First-principles data

According to rev-vdW-DF2, SiHCl3 adsorbed on (100)-oriented CoSi with Co/Si termination after predeposition of 13.7 Si atoms/nm² (periodic surface cell of 1.17 square nanometres) (remark: this method missed its lab check on clean surfaces; a pose with a barely broken bond is lower; an adsorbed state may be short-lived; it may split as it lands; it binds differently on the clean surface) has an adsorption energy difference from the bare surface (positive if weaker) of 0.75 eV. At the optB88-vdW//rev-vdW-DF2 level, adsorbed HCO on chd-precovered (1.3 nm⁻²) Ru(0001) (1.59 nm² cell, chd: 1,3-cyclohexadiene) (remark: the same calculation in rev-vdW-DF2 missed its lab check on clean surfaces; an adsorbed state may be short-lived; the search may have missed a lower arrangement of the layer; the clean surface's cell may differ in width) shows an adsorption energy difference from the bare surface (positive if weaker) of -0.06 eV.